| Formula | Space group | Functional | Result |
|---|---|---|---|
| Ba7 S5 Se1 | Cmcm | r2SCAN+rVV10 | average Ba Bader charge 1.32 e; average Se Bader charge -1.50 e; average S Bader charge -1.51 e |
| Cs1 In1 P2 S7 | C2 | r2SCAN+rVV10 | average Cs Bader charge 0.85 e; average In Bader charge 1.47 e; average P Bader charge 1.60 e; average S Bader charge -0.79 e |
| Cu2 H2 Na1 O10 Se2 | C2/m | r2SCAN | average Na Bader charge 0.92 e; average Cu Bader charge 1.35 e; average H Bader charge 0.64 e; average Se Bader charge 2.95 e; average O Bader charge -1.08 e |
| Ca2Zn2In | Immm | r2SCAN | average Ca Bader charge 1.33 e; average Zn Bader charge -0.81 e; average In Bader charge -1.05 e |
| Al3 Au1 Sc3 Si2 | P-62m | r2SCAN | average Sc Bader charge 1.48 e; average Au Bader charge -3.53 e; average Al Bader charge 1.43 e; average Si Bader charge -2.61 e |
| Li1 Pa1 Rb2 Te4 | P2/m | r2SCAN+rVV10 | average Rb Bader charge 0.77 e; average Li Bader charge 0.91 e; average Pa Bader charge 1.93 e; average Te Bader charge -1.10 e |
| C2H6O6Zn | P21/c | r2SCAN+rVV10 | average Zn Bader charge 1.45 e; average H Bader charge 0.46 e; average C Bader charge 1.69 e; average O Bader charge -1.27 e |
| RbNiRhF6 | P312 | r2SCAN+U | average Rb Bader charge 0.94 e; average Ni Bader charge 1.49 e; average Rh Bader charge 1.66 e; average F Bader charge -0.68 e |
| Fr1 N1 O2 | P3_121 | r2SCAN | average Fr Bader charge 0.91 e; average N Bader charge 0.45 e; average O Bader charge -0.68 e |
| Ca8 Cu1 Pt2 | Cm | r2SCAN | average Ca Bader charge 1.10 e; average Pt Bader charge -3.25 e; average Cu Bader charge -2.34 e |
| Ac2 P6 Sr3 U1 | C2/m | r2SCAN+rVV10 | average Sr Bader charge 1.44 e; average Ac Bader charge 1.85 e; average U Bader charge 1.86 e; average P Bader charge -1.65 e |
| Ba3 Ge4 Pd4 | Immm | r2SCAN | average Ba Bader charge 1.28 e; average Pd Bader charge -0.66 e; average Ge Bader charge -0.30 e |
| Y3Mg3PdCuAg | P-6 | r2SCAN | average Y Bader charge 1.54 e; average Mg Bader charge 1.24 e; average Pd Bader charge -2.91 e; average Cu Bader charge -3.07 e; average Ag Bader charge -2.38 e |
| ScNbZn4 | F-43m | r2SCAN | average Sc Bader charge 1.46 e; average Nb Bader charge 0.45 e; average Zn Bader charge -0.48 e |
| Cu3 Mg1 Pt4 | Pmma | r2SCAN | average Mg Bader charge 1.63 e; average Pt Bader charge -0.67 e; average Cu Bader charge 0.34 e |
| La11V4O26 | P-1 | r2SCAN+U | average La Bader charge 2.17 e; average V Bader charge 2.21 e; average O Bader charge -1.26 e |